Sn$_3$S$_4$Se$_2$, neutral selenium antisite on the sulfur site (site 3 of 4) in a sheet, cell size N$_{atoms}$ = 27 | HSE06@PBE (remark: doubtful) | CBM depth below vacuum: 4.71 eV
monoclinic Fe$_3$Mn$_3$HfSi$_6$ (P2, No. 3) | PET-OMat-S (machine-learned potential) (remark: not the ground state) | formation enthalpy: -0.50 eV/atom
Nb (Im-3m), neutral Nb vacancy, 32-atom cell, from the pure elements | MEAM (force field) | defect formation energy: 2.61 eV; vs observed: Nb (bcc, Im-3m): vacancy formation energy 2.6 eV (positron annihilation)
monoclinic ordered Hf$_{0.5}$Zr$_{0.5}$S$_2$ (C2/m, No. 12), 2D slab, layer number N = 1 | PET-OMat-S+D3(BJ) (machine-learned potential) | energy of cleavage: 0.41 J m⁻²
Al2PAs (R3m), neutral P-on-As antisite, 52-atom cell, from the pure elements | PBE | defect formation energy: -0.31 eV
monoclinic Ga$_2$AlLi$_3$O$_6$ (C2/m, No. 12), (100) surface plane, slab thickness = 12.6 Å | PBEsol | average nearest-neighbor distance ⟨d$_{NN}$⟩: 1.871 angstrom | height difference between the highest and lowest nuclei in the film: 11.29 angstrom | shortest interatomic contact: 1.770 angstrom
GaAl3Sb2As2 (Amm2), neutral Sb-on-Al antisite (site 2 of 2), 32-atom cell, from the pure elements | r²SCAN (remark: doubtful: it includes the strain energy of another functional's geometry) | defect formation energy: 2.46 eV
trigonal B$_2$NP (P3m1, No. 156), (11$\bar{2}$0) surface plane, slab thickness = 8.7 Å | PBEsol | theoretical bandgap energy: 0.78 eV
CoCu (P-6m2), (11-20) surface, 7.5 Å film | vdW-DF-cx | density of states within about 0.2 eV of the Fermi energy: 1.202 states/eV per atom | spin polarization near the Fermi level: -69.72 % | maximum local spin moment: 1.864 μ_B
ordered Zr$_{0.5}$Ti$_{0.5}$S$_3$, 2D slab | HSE06 (remark: doubtful: it includes the strain energy of another functional's geometry) | mixing energy relative to isostructural TiS$_3$ and ZrS$_3$ sheets: 17.76 meV/atom
cubic ordered Mg$_{0.75}$Cd$_{0.25}$O (Pm$\bar{3}$m, No. 221) | PBEsol | mixing energy relative to MgO and CdO in the Fm$\bar{3}$m structure: 125.9 meV/atom
trigonal NiCdO$_2$ (P3m1, No. 156), (11$\bar{2}$0) surface plane, slab thickness = 8.1 Å | PBE | density of states within about 0.2 eV of the Fermi energy: 0.468 states/eV per atom | spin polarization near the Fermi level: -88.31 % | maximum local spin moment: 1.576 μ_B
1T-platinum(IV) selenide, 2D slab, layer number N = 1 | r2SCAN+rVV10 | CBM depth below vacuum: 4.43 eV
orthorhombic NiCo$_2$Si$_6$ (Immm, No. 71), (100) surface plane, slab thickness = 5.7 Å | PBE | surface energy per unit area: 1.62 J m⁻²
orthorhombic ordered W$_{0.75}$Mo$_{0.25}$S$_2$ (Pmm2, No. 25) | r2SCAN+D3(BJ) | lattice constant a: 3.169 angstrom | lattice parameter b: 12.38 angstrom | length of lattice vector c: 5.490 angstrom
tetragonal ordered InSb$_{0.25}$As$_{0.25}$P$_{0.5}$ (P$\bar{4}$2m, No. 111) | HSE06 | theoretical bandgap energy: 0.35 eV